DFT results

Crystal, Case, Functional, Remark, "Mean O 1s ΔBE (initial state, same atoms, defective minus defect-free) [eV]"
amorphous In-Ga-Zn-O (In:Ga:Zn = 1:3:2), "9 non-hydroxyl O atoms (those within 4 Å of the defect) at interstitial H (charge +1; as a hydroxyl; nearest metals Zn at 2.4 Å, Ga at 2.4 Å, In at 2.7 Å, Zn at 3.1 Å and In at 3.1 Å)", r2SCAN, "not checked against measurements; a learned potential made the glass; without the cell's charged background, about 0.2 eV higher per unit of positive charge", 0.22
a-InGaZnO4 cooled at a rate of 270 × 10¹² K/s, "10 O atoms (those within 4 Å of the defect) at interstitial H (charge -1; as H on metal; nearest metals Ga at 1.6 Å, Ga at 2.2 Å, In at 2.2 Å, Ga at 2.8 Å and Zn at 3.0 Å)", r2SCAN, "not checked against measurements; a learned potential made the glass; usually not the lowest form at this charge; without the cell's charged background, about 0.2 eV higher per unit of positive charge", -0.14
In2O3 in the amorphous state, "17 O atoms (those within 4 Å of the defect) at an O vacancy holding two H (charge 0; as two H on metals; the missing O was bonded to 4 In; nearest metals In at 2.1 Å, In at 2.4 Å, In at 2.7 Å, In at 2.8 Å and In at 3.5 Å)", r2SCAN, not checked against measurements; a learned potential made the glass; includes a lasting rearrangement of the glass, 0.06
amorphous In-Ga-Zn-O (In:Ga:Zn = 3:1:1), "16 O atoms (those within 4 Å of the defect) at an O vacancy holding one H (charge -1; as H on metal; the missing O was bonded to 3 In and 1 Ga; nearest metals Ga at 1.4 Å, In at 2.0 Å, In at 2.5 Å, In at 3.6 Å and Ga at 3.9 Å)", r2SCAN, "not checked against measurements; a learned potential made the glass; metals trap two of the electrons, and in HSE06 such forms are almost never as stable as charge +1; without the cell's charged background, about 0.2 eV higher per unit of positive charge", -0.01
amorphous In-Ga-Zn-O (In:Ga:Zn = 2:1:1), "13 O atoms (those within 4 Å of the defect) at an O vacancy holding one H (charge +1; as H on metal; the missing O was bonded to 2 In and 2 Zn; nearest metals Zn at 1.8 Å, Zn at 2.0 Å, In at 2.3 Å, In at 2.6 Å and Ga at 3.4 Å)", r2SCAN, "not checked against measurements; a learned potential made the glass; without the cell's charged background, about 0.2 eV higher per unit of positive charge", 0.16